Task: estimate the DFT-r2SCAN result for a (100)-oriented surface of AlCuCa [Pnma] (7.0 Å film) (remark: doubtful).
Answer: mean density of states in a window of roughly ±0.2 eV centred on E$_{F}$ 0.407 states/eV per atom

Q: What does r2SCAN+rVV10 give for $\mathrm{La_{Zr}}$ (next to 6 S) in Zr$_{2}$Hf$_{3}$S$_{6}$Se$_{4}$ [P3m1] (1 in 6) (remark: doubtful: it includes the strain energy of another functional's geometry)?
A: The substitution energy is 0.9 eV.

Task: estimate the optB88-vdW result for $\mathrm{Nb_{V}}$ in VTi$_{3}$C$_{2}$N$_{2}$ [P4/mmm] (1 in 4).
Answer: mean density of states in a window of roughly ±0.4 eV centred on E$_{F}$ 0.425 states/eV per atom

Q: What does PET-OMAD-S (machine-learned potential) give for Ga$_{3}$Sr$_{2}$ [Cmcm]?
A: The compression modulus is 34 GPa.

Q: What does DFT-PBEsol give for a (100)-oriented surface of NbCuK$_{2}$Se$_{4}$ [Fddd] (7.1 Å film) (remark: doubtful: a missing or small moment may come from starting with too little spin, or none)?
A: The workfunction is 3.9 eV.

Q: What does DFT-HSE06 give for Cd$_{2}$BeTe$_{3}$ [Cmc2$_{1}$]?
A: The calculated band-gap energy is 2.3 eV.

In the lab, ZnO (P63mc) shows an electron affinity of 4.17 eV (from conduction band minimum versus vacuum).
Q: What does vdW-DF2 give for a (110)-oriented surface of zinc monoxide [I4/m] (5.8 Å film)?
A: The E$_{vac}$ − E$_{CBM}$ is 4.7 eV.

Task: estimate the SOGGA result for a (101)-oriented surface of CuCsF$_{3}$ [P4/mbm] (11.7 Å film) (remark: doubtful: it includes the strain energy of another functional's geometry).
Answer: surface energy per unit area 0.3 J m⁻²

Q: What does r2SCAN+D3(BJ) give for neutral $\mathrm{Al_{Zn}}$ (site 2 of 4) in AlZn$_{8}$Mg$_{3}$ [Cm] (36-atom cell, from the pure elements)?
A: The defect formation energy is 0.3 eV.

Task: estimate the r2SCAN+SOC result for neutral $\mathrm{Vac_{Mg}}$ in LaMg$_{2}$Ca [Fm$\bar{3}$m] (32-atom cell, from the pure elements) (remark: doubtful: it includes the strain energy of another functional's geometry).
Answer: defect formation energy 1.1 eV

Q: What does DFT (LDA) give for V4PS8 [F-43m]?
A: The mean density of states in a window of roughly ±0.4 eV centred on E$_{F}$ is 0.659 states/eV per atom, the spin polarization near the Fermi level is -0.69 % and the maximum atom-resolved spin moment is 0.100 Bohr magnetons.

Task: estimate the DFT-r2SCAN result for neutral $\mathrm{Vac_{Ga}}$ (next to 8 Ga and 4 Sc) in Ga$_{6}$HfSc [P4/mmm] (32-atom cell).
Answer: mean outward relaxation of the nearest neighbours around the defect -0.047 Å and greatest distance moved by any host atom 0.084 Å

Task: estimate the DFT (LDA) result for neutral $\mathrm{Vac_{Mg}}$ in ZnMgLi$_{2}$N$_{2}$ [R3m] (24-atom cell).
Answer: calculated largest gap near E$_{F}$ 1.626 eV and calculated HOMO-LUMO gap 0.000 eV

Q: What does MACE-MPA-0 (machine-learned potential) give for $\mathrm{K_{La}}$ in Al$_{3}$GaPd$_{4}$La$_{2}$ [C222] (1 in 6) (remark: doubtful)?
A: The substitution energy is 2.2 eV.

Q: What does DFT (LDA) give for $\mathrm{Cd_{Sn}}$ in Sn$_{3}$Zr$_{5}$ [P6$_{3}$/mcm] (1 in 12)?
A: The mean density of states in a window of roughly ±0.4 eV centred on E$_{F}$ is 0.684 states/eV per atom.

Q: What does DFT-PBEsol give for $\mathrm{Ir_{Cu}}$ in LTO lanthanum copper oxide (1 in 4)?
A: The mean density of states in a window of roughly ±0.4 eV centred on E$_{F}$ is 0.134 states/eV per atom.

Q: What does r2SCAN+rVV10 give for a (100)-oriented surface of MnAgO$_{2}$ [C2/m] (10.7 Å film) (remark: not the ground state)?
A: The ionization energy is 5.0 eV.

Q: What does r2SCAN+D3(BJ) give for a neutral Sc vacancy (15-fold site) in Sc3PtC [Imma] (30-atom cell)?
A: The mean density of states in a window of roughly ±0.4 eV centred on E$_{F}$ is 0.684 states/eV per atom.

Task: estimate the HSEsol result for Ni$_{4}$Ti$_{3}$ [R$\bar{3}$].
Answer: mean density of states in a window of roughly ±0.4 eV centred on E$_{F}$ 0.505 states/eV per atom

Q: What does DFT-PBEsol give for a (11$\bar{2}$0)-oriented surface of In$_{3}$Se [R$\bar{3}$m] (3.9 Å film)?
A: The average nearest-neighbor distance ⟨d$_{NN}$⟩ is 2.792 Å, the separation of the film's two opposite outermost atomic planes is 2.798 Å and the shortest interatomic distance d$_{min}$ is 2.736 Å.

Q: What does DFT-HSE06 give for $\mathrm{Ta_{Sc}}$ (6-fold site) in scandium(II) oxide [R$\bar{3}$m] (3.85% Ta)?
A: The calculated HOMO-LUMO gap is 0.100 eV.

Q: What does EV93 give for Br substituting for S (site 10 of 10) in Ta2W3S10 [P1] (1 in 20)?
A: The mean density of states in a window of roughly ±0.4 eV centred on E$_{F}$ is 0.287 states/eV per atom.

Q: What does r2SCAN+SOC give for Sc5Ir3 [P63/mcm]?
A: The mean density of states in a window of roughly ±0.4 eV centred on E$_{F}$ is 0.731 states/eV per atom.

Task: estimate the vdW-DF3-opt1 result for $\mathrm{Na_{Hf}}$ in hafnium tritelluride [P2$_{1}$/m] (1 in 8).
Answer: mean density of states in a window of roughly ±0.4 eV centred on E$_{F}$ 0.382 states/eV per atom